According to GGA-PBEsol, NiMo(001) [P4/nmm, tetragonal] (10.9 Å film) has a density of states within about 0.2 eV of the Fermi level of 1.591 states/eV per atom.

At the GGA-PBEsol level, a film, in (100) orientation, of Mo₂SiGe (about 10 Å thick, with W for the outermost Mo) shows a density of states within about 0.2 eV of the Fermi level of 0.735 states/eV per atom.

According to revPBE, a film, in (0001) orientation, of Al (about 12 Å thick, with In for the outermost Al) has a density of states within about 0.2 eV of the Fermi level of 0.466 states/eV per atom.

According to GGA-PBE, Ti₂CN(10-10) [P-3m1, trigonal] (10.4 Å film) has a density of states within about 0.2 eV of the Fermi level of 0.573 states/eV per atom.

At the LDA (VWN) level, NbHfCN(110) [P4/mmm, tetragonal] (11.2 Å film) shows a density of states within about 0.2 eV of the Fermi level of 0.417 states/eV per atom.

According to PBE+D4, Au3AgIn [P3m1] has a density of states within about 0.2 eV of the Fermi level of 0.331 states/eV per atom.

At the PW91 level, the (100) surface of ZrCuInBi [P4/nmm] (6.3 Å film) shows a density of states within about 0.2 eV of the Fermi level of 0.615 states/eV per atom.

At the rev-vdW-DF2 level, a film, in (100) orientation, of WTa (about 11 Å thick) shows a density of states within about 0.2 eV of the Fermi level of 0.954 states/eV per atom.

According to rev-vdW-DF2, a (001) film of Ta2NbGe6 (about 14 Å thick ({0001} on the underlying hexagonal axes), with Hf for the outermost Ta) has a density of states within about 0.2 eV of the Fermi level of 0.536 states/eV per atom.

According to GGA-PBEsol, NiPdSi₂(010) [P2₁/m, monoclinic] (8.5 Å film) has a density of states within about 0.2 eV of the Fermi level of 0.409 states/eV per atom.

According to WC, the (100) surface of PtBi2 [I4/mmm] (10.2 Å film) has a density of states within about 0.2 eV of the Fermi level of 0.271 states/eV per atom.

At the r²SCAN level, Zn₂PdAu(110) [Fm-3m, cubic] (6.6 Å film) shows a density of states within about 0.2 eV of the Fermi level of 0.351 states/eV per atom.

At the GGA-PBEsol level, B2 AgSc(110) [Pm-3m, cubic] (4.8 Å film) shows a density of states within about 0.2 eV of the Fermi level of 1.217 states/eV per atom.

According to GGA-PBE, InBP2 [R3m] has a density of states within about 0.2 eV of the Fermi level of 0.077 states/eV per atom.

At the rev-vdW-DF2 level, W₂Hf₂N₅(010) [C2/m, monoclinic] (4.3 Å film) shows a density of states within about 0.2 eV of the Fermi level of 0.372 states/eV per atom.

At the LDA level, Mo₂W(010) [Fmmm, orthorhombic] (8.9 Å film) shows a density of states within about 0.2 eV of the Fermi level of 0.921 states/eV per atom.

At the PBE+D3(BJ) level, a sheet of 1T-TiSe2 [P-3m1] (4 layers) shows a density of states within about 0.2 eV of the Fermi level of 0.303 states/eV per atom.

At the GGA-PBE level, Rh₅Ru(100) [C2/m, monoclinic] (17.0 Å film) shows a density of states within about 0.2 eV of the Fermi level of 1.208 states/eV per atom.

At the GGA-PBEsol level, NbC(110) [F-43m, cubic] (6.8 Å film) shows a density of states within about 0.2 eV of the Fermi level of 0.326 states/eV per atom.

At the GGA-PBE level, WTaCO [P3m1, trigonal] shows a density of states within about 0.2 eV of the Fermi level of 0.808 states/eV per atom and a mean Fermi velocity of 1.977 10⁵ m/s.

According to GGA-PBEsol, ThCr2Si2-type Pd₂BaAs₂(100) (6.7 Å film) has a density of states within about 0.2 eV of the Fermi level of 0.541 states/eV per atom.

At the GGA-PBEsol level, W₃V [Cmmm, orthorhombic] shows a density of states within about 0.2 eV of the Fermi level of 0.480 states/eV per atom and a mean Fermi velocity of 6.226 10⁵ m/s.

According to GGA-PBEsol, TiHf₂C₃(10-10) [P-3m1, trigonal] (5.5 Å film) has a density of states within about 0.2 eV of the Fermi level of 0.506 states/eV per atom.

At the GGA-PBE level, MnCaSi(100) [P4/nmm, tetragonal] (7.9 Å film) shows a density of states within about 0.2 eV of the Fermi level of 0.578 states/eV per atom, a spin polarisation near the Fermi level of 5.92 % and a largest spin moment on one atom of 2.667 μB.